* Sn3GeSe4 [Cm]: r2SCAN+rVV10 volume 31 Å³ per atom
* Ta2NbSb [P42/mmc]: DFT (r2SCAN) mean density of states in a window of roughly ±0.2 eV centred on EF 0.425 states/eV per atom